Relaxed structures from a DFT study of the reaction In-O-H* + GaMe3 → In-O-GaMe2* + CH4 (next cycle's ligand exchange; following O-H* + InMe3 → O-InMe2* + CH4 and then O-InMe2* + H2O → O-InMe(OH)* + CH4 and then O-InMe(OH)* + H2O → O-In(OH)2* + CH4; the grafted In is bonded to one O and one OH of the surface) on α-cristobalite SiO2(101) with 4.9 single silanols per nm²

They can include metastable forms, forms that only their symmetry keeps from distorting, and reference structures, such as a clean host or a free molecule. Many lattices were held, and may come from another functional. Learned potentials proposed many of the starting structures, and made any amorphous part.

A slab (2 C, 1 Ga, 22 H, 1 In, 66 O and 32 Si atoms), relaxed in r2SCAN+rVV10 with the first 40 atoms held:
124
Lattice="12.8567 0 0 -2.0524 12.6918 0 0 0 27.5" pbc="T T F"
H 7.08 2.814 6
H 3.353 5.987 6
H -0.375 9.16 6
H 8.755 12.333 6
H 1.73 0.184 6.474
H 10.859 3.357 6.474
H 7.132 6.53 6.474
H 3.405 9.703 6.474
O 5.86 1.102 7.332
O 2.133 4.275 7.332
O 11.262 7.448 7.332
O 7.535 10.621 7.332
Si 6.589 2.542 7.355
Si 2.862 5.715 7.355
Si -0.866 8.888 7.355
Si 8.264 12.061 7.355
Si 2.254 0.294 7.843
O 9.266 0.518 7.774
Si 11.383 3.467 7.843
O 5.539 3.691 7.774
Si 7.656 6.64 7.843
O 1.812 6.864 7.774
Si 3.929 9.813 7.843
O 10.942 10.037 7.774
O 0 2.816 7.898
O 9.129 5.989 7.898
O 5.402 9.162 7.898
O 1.675 12.335 7.898
Si 5.232 0.017 8.345
O 2.383 1.84 8.29
Si 1.505 3.19 8.345
O 11.512 5.013 8.29
Si 10.634 6.363 8.345
O 7.785 8.186 8.29
Si 6.907 9.536 8.345
O 4.058 11.358 8.29
O 7.806 2.577 8.414
O 4.078 5.75 8.414
O 0.351 8.923 8.414
O 9.48 12.096 8.414
Si 1.646 8.064 8.846
Si 10.773 11.238 8.845
Si 9.108 1.719 8.853
O 10.408 2.676 8.866
Si 5.377 4.895 8.862
O 6.685 5.843 8.865
O 2.955 9.014 8.869
O -0.775 12.187 8.866
O 5.275 0.653 9.835
O 1.553 3.815 9.833
O 10.654 6.997 9.831
O 6.99 10.148 9.831
O 1.411 7.463 10.329
O 10.494 10.655 10.319
O 8.935 1.141 10.356
O 5.17 4.377 10.381
O 1.742 11.642 11.13
O 0.099 2.15 11.245
O 5.57 8.418 11.219
Si 4.592 0.349 11.268
Si 0.917 3.548 11.288
O 9.282 5.299 11.281
Si 10.031 6.735 11.293
Si 6.343 9.836 11.266
O -0.074 4.778 11.641
O 5.297 11.039 11.565
O 3.624 1.562 11.685
O 8.998 7.917 11.671
Si 1.945 7.694 11.833
Si 11.071 10.833 11.818
Si 9.431 1.331 11.888
Si 5.662 4.543 11.92
O -0.333 10.143 11.88
O 3.41 7.053 12.018
O 10.904 0.728 12.136
O 7.146 3.931 12.081
O 2.07 9.256 12.204
O -1.617 12.394 12.201
O 9.499 2.883 12.313
Si 1.166 10.614 12.263
O 5.758 0.264 12.412
Si 12.465 1.079 12.367
O 2.067 3.529 12.422
Si 8.684 4.278 12.395
O 5.75 6.085 12.41
O 11.22 6.762 12.393
Si 4.927 7.48 12.388
O 7.465 9.878 12.428
Si 5.085 12.177 12.675
O 8.376 0.499 12.811
Si 3.394 2.69 12.835
Si -0.323 5.906 12.771
Si 8.82 9.062 12.813
O 10.063 10.09 12.836
O 4.659 3.701 12.866
O 0.939 6.935 12.87
O 1.254 11.299 13.692
O -0.146 1.727 13.842
O 5.059 8.316 13.767
O 8.811 4.944 13.872
H 5.274 10.481 14.133
O 4.848 11.36 14.12
H 0.757 1.652 14.189
H 9.703 5.089 14.214
O -0.624 5.21 14.212
O 3.056 2.05 14.275
H -0.339 4.294 14.321
O 8.72 8.431 14.297
H 8.125 7.686 14.423
H 4.288 8.516 14.388
H 3.381 5.972 14.749
H 3.653 1.435 14.752
H -0.205 9.24 14.852
In 2.756 11.07 15.021
O 3.134 9.131 15.326
H 1.929 5.294 15.507
Ga 1.815 7.837 15.479
C 2.668 6.093 15.569
H -0.722 7.779 15.716
C 0.027 8.573 15.687
O 4.616 0.214 15.804
H 5.332 0.505 16.377
H 3.221 5.993 16.506
H -0.051 9.155 16.61

A slab (2 C, 1 Ga, 22 H, 1 In, 66 O and 32 Si atoms), relaxed in r2SCAN+rVV10 with the first 40 atoms held:
124
Lattice="12.8567 0 0 -2.0524 12.6918 0 0 0 27.5" pbc="T T F"
H 7.08 2.814 6
H 3.353 5.987 6
H -0.375 9.16 6
H 8.755 12.333 6
H 1.73 0.184 6.474
H 10.859 3.357 6.474
H 7.132 6.53 6.474
H 3.405 9.703 6.474
O 5.86 1.102 7.332
O 2.133 4.275 7.332
O 11.262 7.448 7.332
O 7.535 10.621 7.332
Si 6.589 2.542 7.355
Si 2.862 5.715 7.355
Si -0.866 8.888 7.355
Si 8.264 12.061 7.355
Si 2.254 0.294 7.843
O 9.266 0.518 7.774
Si 11.383 3.467 7.843
O 5.539 3.691 7.774
Si 7.656 6.64 7.843
O 1.812 6.864 7.774
Si 3.929 9.813 7.843
O 10.942 10.037 7.774
O 0 2.816 7.898
O 9.129 5.989 7.898
O 5.402 9.162 7.898
O 1.675 12.335 7.898
Si 5.232 0.017 8.345
O 2.383 1.84 8.29
Si 1.505 3.19 8.345
O 11.512 5.013 8.29
Si 10.634 6.363 8.345
O 7.785 8.186 8.29
Si 6.907 9.536 8.345
O 4.058 11.358 8.29
O 7.806 2.577 8.414
O 4.078 5.75 8.414
O 0.351 8.923 8.414
O 9.48 12.096 8.414
Si 9.105 1.721 8.842
Si 5.376 4.896 8.847
O 10.408 2.675 8.868
O 6.684 5.844 8.868
Si 1.65 8.064 8.856
O 2.956 9.017 8.866
Si 10.778 11.238 8.854
O -0.774 12.193 8.865
O 5.277 0.654 9.831
O 1.564 3.809 9.836
O 10.63 6.976 9.842
O 6.952 10.16 9.83
O 8.897 1.126 10.328
O 5.157 4.331 10.344
O 1.45 7.483 10.349
O 10.558 10.672 10.347
O 1.817 11.61 11.188
Si 4.616 0.34 11.267
O 0.095 2.16 11.252
Si 0.918 3.552 11.289
Si 10.04 6.762 11.33
O 5.579 8.443 11.275
Si 6.335 9.869 11.286
O 9.267 5.341 11.386
O 3.595 1.533 11.649
O -0.066 4.776 11.641
O 5.283 11.058 11.626
O 9.028 7.963 11.697
Si 9.457 1.315 11.831
Si 5.706 4.503 11.854
Si 1.989 7.673 11.868
Si -1.734 10.853 11.857
O 10.915 0.662 11.999
O 7.167 3.824 11.98
O 3.462 7.029 12.025
O -0.274 10.189 11.97
O 9.563 2.868 12.249
O 5.839 6.044 12.312
O 2.114 9.228 12.27
O -1.594 12.417 12.255
O 5.792 0.356 12.399
Si 12.442 1.076 12.35
O 2.074 3.497 12.427
Si 8.683 4.22 12.387
O 11.255 6.783 12.395
Si 4.984 7.421 12.397
O 7.491 9.948 12.408
Si 1.247 10.602 12.351
Si 5.102 12.244 12.691
O 8.419 0.531 12.803
Si 3.433 2.696 12.759
O 4.68 3.706 12.822
Si -0.299 5.907 12.778
Si 8.827 9.117 12.826
O 0.988 6.878 12.861
O 10.101 10.104 12.859
O -0.213 1.663 13.849
O 1.38 11.324 13.762
O 8.798 4.807 13.899
O 5.196 8.076 13.857
H -0.404 2.591 14.031
O -0.547 5.138 14.192
O 4.842 11.579 14.191
O 3.37 2.014 14.259
H 6.623 2.236 14.334
O 8.642 8.517 14.315
H 2.756 1.271 14.366
H 4.485 8.515 14.395
H 5.378 10.81 14.437
H 7.799 8.088 14.498
H 8.317 4.311 14.573
H 11.478 5.338 14.633
H 6.318 3.76 15.2
In 2.81 11.342 15.207
C 6.402 2.673 15.311
O 3.558 9.459 15.432
H 7.223 2.44 15.997
Ga 4.717 1.993 16.083
H 3.188 8.943 16.154
O 4.606 0.192 16.368
H 3.246 3.942 16.834
C 3.508 2.971 17.262
H 2.591 2.399 17.42
H 3.972 3.143 18.237

A slab (2 C, 1 Ga, 22 H, 1 In, 66 O and 32 Si atoms), relaxed in r2SCAN+rVV10 with the first 40 atoms held:
124
Lattice="12.8567 0 0 -2.0524 12.6918 0 0 0 27.5" pbc="T T F"
H 7.08 2.814 6
H 3.353 5.987 6
H -0.375 9.16 6
H 8.755 12.333 6
H 1.73 0.184 6.474
H 10.859 3.357 6.474
H 7.132 6.53 6.474
H 3.405 9.703 6.474
O 5.86 1.102 7.332
O 2.133 4.275 7.332
O 11.262 7.448 7.332
O 7.535 10.621 7.332
Si 6.589 2.542 7.355
Si 2.862 5.715 7.355
Si -0.866 8.888 7.355
Si 8.264 12.061 7.355
Si 2.254 0.294 7.843
O 9.266 0.518 7.774
Si 11.383 3.467 7.843
O 5.539 3.691 7.774
Si 7.656 6.64 7.843
O 1.812 6.864 7.774
Si 3.929 9.813 7.843
O 10.942 10.037 7.774
O 0 2.816 7.898
O 9.129 5.989 7.898
O 5.402 9.162 7.898
O 1.675 12.335 7.898
Si 5.232 0.017 8.345
O 2.383 1.84 8.29
Si 1.505 3.19 8.345
O 11.512 5.013 8.29
Si 10.634 6.363 8.345
O 7.785 8.186 8.29
Si 6.907 9.536 8.345
O 4.058 11.358 8.29
O 7.806 2.577 8.414
O 4.078 5.75 8.414
O 0.351 8.923 8.414
O 9.48 12.096 8.414
Si 1.647 8.065 8.844
Si 10.773 11.238 8.845
Si 9.108 1.72 8.852
O 10.409 2.676 8.867
Si 5.377 4.895 8.863
O 6.685 5.843 8.865
O 2.956 9.015 8.87
O -0.775 12.187 8.867
O 5.277 0.652 9.836
O 1.551 3.813 9.835
O 10.652 6.995 9.832
O 6.991 10.149 9.83
O 1.414 7.464 10.327
O 10.493 10.652 10.318
O 8.937 1.138 10.354
O 5.17 4.38 10.382
O 1.731 11.654 11.133
O 5.564 8.426 11.222
Si 4.59 0.355 11.268
O 0.091 2.16 11.255
Si 0.915 3.555 11.292
O 9.27 5.307 11.284
Si 10.025 6.74 11.295
Si 6.339 9.843 11.264
O -0.067 4.791 11.645
O 5.297 11.05 11.557
O 3.627 1.574 11.681
O 8.998 7.927 11.671
Si 1.946 7.706 11.829
Si 11.068 10.834 11.816
Si 9.429 1.334 11.886
Si 5.66 4.549 11.922
O -0.336 10.144 11.882
O 3.407 7.061 12.027
O 10.9 0.728 12.142
O 7.141 3.931 12.09
O 2.075 9.27 12.193
O -1.619 12.397 12.191
O 9.498 2.887 12.302
Si 1.161 10.621 12.263
O 5.752 0.264 12.415
Si 12.461 1.079 12.371
O 2.065 3.533 12.426
Si 8.68 4.279 12.396
O 5.751 6.092 12.407
O 11.212 6.761 12.398
Si 4.926 7.486 12.392
O 7.46 9.886 12.427
Si 5.084 12.182 12.673
O 8.37 0.509 12.81
Si 3.394 2.695 12.835
Si -0.322 5.92 12.773
Si 8.815 9.07 12.815
O 10.061 10.095 12.838
O 4.652 3.713 12.869
O 0.931 6.96 12.865
O 1.248 11.296 13.696
O 5.066 8.317 13.773
O -0.146 1.71 13.851
O 8.809 4.934 13.877
H 5.271 10.472 14.121
O 4.851 11.356 14.113
H 0.759 1.635 14.192
H 9.699 5.09 14.217
O -0.607 5.235 14.221
O 3.06 2.05 14.274
O 8.714 8.441 14.3
H -0.268 4.342 14.359
H 8.073 7.738 14.443
H 4.292 8.522 14.393
H 2.93 5.757 14.509
H 3.661 1.437 14.749
H -0.179 9.27 14.931
In 2.762 11.074 15.013
O 3.142 9.134 15.316
C 2.716 6.092 15.528
Ga 1.837 7.826 15.475
H -0.701 7.761 15.706
C 0.051 8.552 15.723
O 4.63 0.221 15.794
H 2.084 5.339 16.003
H 3.663 6.161 16.068
H 5.357 0.516 16.349
H -0.023 9.075 16.681

A slab (2 C, 1 Ga, 22 H, 1 In, 66 O and 32 Si atoms), relaxed in r2SCAN+rVV10 with the first 40 atoms held:
124
Lattice="12.8567 0 0 -2.0524 12.6918 0 0 0 27.5" pbc="T T F"
H 7.08 2.814 6
H 3.353 5.987 6
H -0.375 9.16 6
H 8.755 12.333 6
H 1.73 0.184 6.474
H 10.859 3.357 6.474
H 7.132 6.53 6.474
H 3.405 9.703 6.474
O 5.86 1.102 7.332
O 2.133 4.275 7.332
O 11.262 7.448 7.332
O 7.535 10.621 7.332
Si 6.589 2.542 7.355
Si 2.862 5.715 7.355
Si -0.866 8.888 7.355
Si 8.264 12.061 7.355
Si 2.254 0.294 7.843
O 9.266 0.518 7.774
Si 11.383 3.467 7.843
O 5.539 3.691 7.774
Si 7.656 6.64 7.843
O 1.812 6.864 7.774
Si 3.929 9.813 7.843
O 10.942 10.037 7.774
O 0 2.816 7.898
O 9.129 5.989 7.898
O 5.402 9.162 7.898
O 1.675 12.335 7.898
Si 5.232 0.017 8.345
O 2.383 1.84 8.29
Si 1.505 3.19 8.345
O 11.512 5.013 8.29
Si 10.634 6.363 8.345
O 7.785 8.186 8.29
Si 6.907 9.536 8.345
O 4.058 11.358 8.29
O 7.806 2.577 8.414
O 4.078 5.75 8.414
O 0.351 8.923 8.414
O 9.48 12.096 8.414
Si 9.103 1.72 8.845
Si 10.777 11.239 8.849
O 10.41 2.669 8.868
Si 5.379 4.896 8.857
O 6.685 5.846 8.866
Si 1.647 8.066 8.856
O 2.957 9.014 8.866
O -0.775 12.193 8.867
O 5.295 0.651 9.827
O 1.553 3.787 9.849
O 10.643 6.992 9.832
O 6.96 10.152 9.833
O 8.873 1.131 10.331
O 10.546 10.675 10.342
O 5.182 4.359 10.369
O 1.42 7.503 10.352
O 1.786 11.603 11.14
Si 4.607 0.324 11.245
O 5.557 8.413 11.229
O 0.079 2.139 11.272
Si 0.912 3.529 11.305
O 9.277 5.279 11.274
Si 10.02 6.72 11.295
Si 6.322 9.835 11.275
O 3.592 1.528 11.602
O 5.268 11.023 11.609
O -0.073 4.752 11.658
O 8.984 7.9 11.676
Si 9.404 1.301 11.847
Si 5.683 4.533 11.903
Si 1.935 7.693 11.878
Si 11.086 10.837 11.858
O 10.867 0.641 12.004
O 3.403 7.042 12.03
O -0.302 10.199 11.983
O 7.157 3.905 12.084
Si 12.388 1.062 12.345
O 9.518 2.848 12.278
O 2.073 9.247 12.294
Si 1.219 10.631 12.334
O -1.651 12.396 12.294
O 5.764 0.31 12.393
O 2.064 3.464 12.446
Si 8.703 4.245 12.391
O 5.761 6.07 12.387
O 11.207 6.742 12.39
Si 4.922 7.457 12.388
O 7.463 9.88 12.417
Si 5.066 12.189 12.694
O 8.379 0.484 12.806
Si 3.428 2.653 12.751
O 4.652 3.693 12.83
Si -0.336 5.891 12.782
Si 8.807 9.052 12.811
O 10.064 10.064 12.836
O 0.924 6.9 12.862
O 1.373 11.416 13.716
O 12.537 1.796 13.796
O 5.091 8.249 13.787
O 8.847 4.889 13.871
H 6.48 2.095 14.146
H 3.098 0.942 14.158
O 3.374 1.876 14.202
H 9.74 5.055 14.201
O -0.675 5.186 14.209
O 4.795 11.45 14.163
O 8.692 8.444 14.303
H 5.229 10.585 14.269
H -0.312 4.306 14.356
H 4.341 8.485 14.396
H 8.005 7.791 14.467
H 12.453 1.252 14.584
C 6.497 2.282 15.222
In 2.761 11.268 15.222
H 6.791 3.324 15.367
O 3.34 9.333 15.424
H 7.268 1.644 15.666
Ga 4.76 1.891 16.04
H 3.047 8.891 16.225
O 4.462 0.107 16.37
H 3.409 3.964 16.671
C 3.613 3.006 17.157
H 2.665 2.498 17.346
H 4.088 3.211 18.119
